Calculated properties

InGaZnO4 (space group P2/m), Li on Zn's site next to N on O's site, Ga and Zn ordered in rows, charge +3, spin 1/2, on the O site with 2 Ga and 2 Zn at a mean 1.99 Å, about C1 symmetry, nucleus: In with 6 O at 2.08 to 2.24 Å, 3.05 Å from the atom with the most spin by HSE06 => ¹¹⁵In nuclear quadrupole coupling constant 155 MHz, η 0.64, Voronoi spin population of the atom 0.004 electrons, integrated s spin density inside the atomic PAW sphere 0.001 electrons, atomic p spin population ρp (PAW sphere) 0.002 electrons, d-projected spin magnetization within the atom's PAW sphere 0.002 electrons
bixbyite In2O3 (space group Ia-3), N on O's site next to N on O's site, charge +3, spin 1/2, about C1 symmetry, nucleus: In with 5 O at 2.09 to 2.20 Å and 1 N at 2.45 Å, 2.45 Å from the atom with the most spin by HSE06 => ¹¹⁵In nuclear quadrupole coupling constant 252 MHz, η 0.07, Voronoi spin population of the atom 0.023 electrons, integrated s spin density inside the atomic PAW sphere 0.003 electrons, atomic p spin population ρp (PAW sphere) 0.012 electrons, d-projected spin magnetization within the atom's PAW sphere 0.009 electrons